Simulation summary

* tetragonal InB4PSb4 in I-4: r²SCAN hole effective mass (harmonic mean over directions) 0.220 m_0
* trigonal BeNa2GeP2 in P3m1: LDA hole effective mass (harmonic mean over directions) 0.638 m_0, G_VRH 26.10 GPa, E_VRH 66.82 GPa, elastic stiffness c11 147.7 GPa, elastic stiffness c12 35.10 GPa